Computed values

formula, symmetry, case, theory, result
zinc-blende CdTe, F-43m, +1% uniaxial strain along [001], PBE, strain energy 0.241 meV/atom; uniaxial normal stress (compression negative) 0.214 GPa
monoclinic VTaO5, P21/m, -, r2SCAN, minimum distance from Ta to its nearest neighbors 1.857 angstrom; first-shell Ta bond distance (max.) 2.236 angstrom